DFT results

Formula, Symmetry, System, Functional, Remark, Result
RbScTe2O8, "P2/c, No. 13", -, r2SCAN+rVV10, -, bulk modulus B0 87 GPa
silver metagermanate (Ag2GeO3), "Cmc21, No. 36", -, r2SCAN+rVV10, -, formation energy from the elements -0.97 eV per atom
Pt4Bi3Sb5, Pm, -, r2SCAN meta-GGA, -, formation energy from the elements -0.42 eV per atom
cobalt palladium tin telluride (CoPdSn2Te2), "P21/c, No. 14", -, DFT-LDA, -, modulus of rigidity (G) 42 GPa; Young's modulus 112 GPa
copper nickel technetium oxide (Cu2NiTcO4), "P-1, No. 2", "(001) surface plane, on: cation", r2SCAN+U, with the H2O split, adsorption energy of H2O at a cation site -1.08 eV; adsorption energy difference (CO minus H2O) at a metal or metalloid cation site 0.21 eV
LiMgAlTeO6, "R3, No. 146", -, r2SCAN meta-GGA, -, modulus of rigidity (G) 82 GPa; Young's modulus 205 GPa
InGaS2, R3m, -, r2SCAN+rVV10, -, average volume per atom 23.9 Å³/atom
Hf2Ni intermetallic, "I4/mcm, No. 140", -, "r2SCAN, from the Fermi surface", -, direction-averaged plasma frequency 2.02 eV
copper selenide (Cu29Se16), "Pm, No. 6", "element: Cu, temperature: 600, vacancies: 0", "PET-MAD corrected by r2SCAN, by classical dynamics", -, logarithm of the copper tracer diffusion coefficient D* (or its upper limit) in the pristine crystal at 600 K -4.98 log₁₀ of cm²/s; Arrhenius activation energy of copper diffusivity in the pristine bulk crystal from MD simulations using a DFT-corrected machine-learning potential 0.20 eV
NiVTcO7, P213, -, r2SCAN+U+rVV10, -, crystallographic density Dx 3.44 g/cm3; energy relative to competing phases 106 meV per atom
ordered Hg0.75Zn0.25Te, "I-42m, No. 121", (001) surface plane, r2SCAN+rVV10, -, surface energy γ 0.26 J/m^2
Be18Zr19Te18, Pmm2, -, r2SCAN+rVV10, -, magnetic moment per atom 0.00 μB/atom
Zr2NiAlSi3Te2, C2221, -, r2SCAN meta-GGA, -, formation energy from the elements -0.71 eV per atom
ordered Hg0.25Zn0.75O, "C2, No. 5", (10-2) surface plane, r2SCAN+rVV10, -, ionisation energy I at the semilocal level 6.15 eV; electron affinity χ from a semilocal functional 5.12 eV
ordered Mg0.5Zn0.5O, "P4/mmm, No. 123", (110) surface plane, r2SCAN meta-GGA, -, VBM depth below vacuum 4.62 eV
iron nickel arsenide (FeNiAs), "Pm, No. 6", -, r2SCAN meta-GGA, -, average volume per atom 12.9 Å³/atom
Sr6Cr2Ge3WO18, "P-3m1, No. 164", -, r2SCAN meta-GGA, -, modulus of rigidity (G) 116 GPa; Young's modulus 287 GPa
IrBe3 intermetallic, "P63/mmc, No. 194", (21-30) surface plane, r2SCAN meta-GGA, -, surface energy γ 1.80 J/m^2
cesium silver bismuth fluoride (CsAg7Bi8F32), "P4/mmm, No. 123", no spin, r2SCAN0, -, crystallographic density Dx 7.06 g/cm3
ordered Na0.5Li0.5MgZnAlTe4, "P-4, No. 81", -, r2SCAN meta-GGA, -, bulk modulus B0 37 GPa
Hg7SnP4Br6, "P213, No. 198", neutral missing Hg atom, r2SCAN+rVV10, -, ΔM_tot per vacancy 0.00 μ_B
epsilon-iron monosilicide, -, (210) surface plane, r2SCAN meta-GGA, -, surface energy γ 2.30 J/m^2
Cu2AlO2(BO3), P21/c, -, HSE06 hybrid DFT, -, formation energy from the elements -1.89 eV per atom
barium yttrium tin selenide (BaY4Sn4Se), "Pmmn, No. 59", no spin, r2SCAN+rVV10, -, crystallographic density Dx 6.05 g/cm3; E_coh per atom 4.78 eV per atom; DOS at the Fermi level 0.438 per eV per atom